Computed values

compound, symmetry, theory, calculated bandgap energy [eV]
Li3OBr, P6_3/mmc, HSE06 hybrid DFT, 3.15